Calculated properties

We ran optB88-vdW on Ta3W5N8 (C2/m) and found that its density of states within about 0.4 eV of the Fermi energy is 0.397 states/eV per atom.
When tetragonal ZrAuGe2 (No. 129) is calculated with OFR2, the volume per atom is 17.8 Å³/atom.
We ran r²SCAN on tetragonal Ti3NbPd2 (No. 123) and found that its volume per atom is 16.1 Å³/atom.
We ran rigid-ion Morse (force field) on Sr3Ti2ZrO9 (P-3m1) (+1.2% biaxial strain in the (0001) plane) and found that its volume per atom is 13.0 Å³/atom.